crystal, symmetry, theory, calculated bandgap [eV]
In3Ga3AsP4Sb, Pm, PBE, 0.0
ScInSi2O7, C2, HSEsol, 5.5
In2Al2N3P, Cm, RPBE+D3, 0.0
MgCd2TeS2, Cc, PBE0@PBE, 2.8